DFT results

trigonal Cu₃ZnBe₂ (P3̄m1) / LAK (remark: doubtful: it includes the strain energy of another functional's geometry) / energy of mixing from BeCu and ZnCu in the Pm-3m structure: 55.78 meV/atom